Compound & Symmetry & Theory & E_surf [J m⁻²] \\
\hline
(101) orthorhombic Sm3BCN4 surface & Imm2 & DFT-r2SCAN & 1.4 \\